According to r2SCAN, Sc2CrGaC in P4/mmm has a principal component of the electric field gradient at the carbon site of -0.58 ×10²¹ V/m² and an asymmetry parameter of the electric field gradient at C of 0.00.
At the r2SCAN level, orthorhombic La(SeO3)Cl in Pnma shows a principal component of the electric field gradient at the lanthanum site of -8.02 ×10²¹ V/m², an asymmetry parameter of the electric field gradient at La of 0.86, an absolute value of eQV_zz/h at the lanthanum nucleus of 39.9 MHz, a La NQR frequency ν_NQR (highest line) of 7.88 MHz, a principal component of the electric field gradient at the selenium site of -36.0 ×10²¹ V/m² and an asymmetry parameter of the electric field gradient at Se of 0.16.
At the r²SCAN+rVV10 level, monoclinic SmAg(C2O4)(SO4)·2H2O in P21/c shows a principal component of the electric field gradient at the silver site of -10.3 ×10²¹ V/m², an asymmetry parameter of the electric field gradient at Ag of 0.70, a principal component of the electric field gradient at the sulfur site of -1.87 ×10²¹ V/m², an asymmetry parameter of the electric field gradient at S of 0.21, an absolute value of eQV_zz/h at the sulfur nucleus of 3.13 MHz and a S NQR frequency ν_NQR (highest line) of 1.58 MHz.
At the r2SCAN level, orthorhombic VMnNiPt in Pmmm shows a principal component of the electric field gradient at the vanadium site of -1.07 ×10²¹ V/m², an asymmetry parameter of the electric field gradient at V of 0.25, an absolute value of eQV_zz/h at the vanadium nucleus of 1.35 MHz, a V NQR frequency ν_NQR (highest line) of 0.287 MHz, a principal component of the electric field gradient at the manganese site of 1.54 ×10²¹ V/m² and an asymmetry parameter of the electric field gradient at Mn of 0.20.
At the r2SCAN level, rhombohedral Cs2PbTa6Cl18 in R-3 shows a principal component of the electric field gradient at the cesium site of 2.24 ×10²¹ V/m², an asymmetry parameter of the electric field gradient at Cs of 0.00, an absolute value of eQV_zz/h at the cesium nucleus of 0.186 MHz, a Cs NQR frequency ν_NQR (highest line) of 0.040 MHz, a principal component of the electric field gradient at the lead site of -1.54 ×10²¹ V/m² and an asymmetry parameter of the electric field gradient at Pb of 0.00.
According to r2SCAN, tetragonal V3Cr2Ru in P4/mmm has a principal component of the electric field gradient at the chromium site of 0.92 ×10²¹ V/m², an asymmetry parameter of the electric field gradient at Cr of 0.00, an absolute value of eQV_zz/h at the chromium nucleus of 3.33 MHz, a Cr NQR frequency ν_NQR (highest line) of 1.66 MHz, a principal component of the electric field gradient at the ruthenium site of -2.10 ×10²¹ V/m² and an asymmetry parameter of the electric field gradient at Ru of 0.00.
At the r2SCAN level, hexagonal BaAg3Cd2 in P6/mmm shows a principal component of the electric field gradient at the cadmium site of -6.67 ×10²¹ V/m² and an asymmetry parameter of the electric field gradient at Cd of 0.00.
According to r2SCAN, orthorhombic NaCaPt2P2 in Pmc21 has a principal component of the electric field gradient at the sodium site of -0.29 ×10²¹ V/m², an asymmetry parameter of the electric field gradient at Na of 0.46, an absolute value of eQV_zz/h at the sodium nucleus of 0.724 MHz, a Na NQR frequency ν_NQR (highest line) of 0.374 MHz, a principal component of the electric field gradient at the calcium site of -2.89 ×10²¹ V/m² and an asymmetry parameter of the electric field gradient at Ca of 0.04.